DFT results

Mg2Ni3Sb3V [I-4m2] was studied in DFT (PBE), where its crystal density equals 6.54 g/cc, its E_hull (compound itself excluded from the hull) equals 7 meV atom⁻¹, its cohesive energy (E_coh) equals 3.76 eV atom⁻¹ and its total density of states (TDOS) at EF equals 0.43 per eV per atom.